Computed values

Li$_2$GeSiS$_4$ (Pmn2$_1$); DFT-r2SCAN; electron effective mass m* 0.50 mₑ
YMnTeO$_6$ (C2/c); r2SCAN+U; electron effective mass m* 16.00 mₑ
SrSnF$_6$ (Fm$\bar{3}$m); DFT-r2SCAN; electron effective mass m* 0.74 mₑ
Ba4PuN5 (I4); DFT-r2SCAN; electron effective mass m* 14.00 mₑ
BaYMnO$_4$ (Pnma); r2SCAN+U; electron effective mass m* 1.60 mₑ
Ca$_2$MoO$_5$ (C2); DFT-r2SCAN; electron effective mass m* 9.80 mₑ
Nb2FeRuSb2 (Pm); DFT-r2SCAN; electron effective mass m* 0.34 mₑ
AuVO$_4$ (Cc); r2SCAN+rVV10; electron effective mass m* 2.10 mₑ
Ca$_5$ZnO$_6$ (C2/m); DFT-r2SCAN; electron effective mass m* 0.44 mₑ
RbKCuF$_6$ (P312); DFT-r2SCAN; electron effective mass m* 40.00 mₑ
Ba$_3$Al$_2$S$_6$ (C2/c); r2SCAN+rVV10; electron effective mass m* 1.60 mₑ
C10H15CaNO9P2 (P-1); r2SCAN+rVV10; electron effective mass m* 5.70 mₑ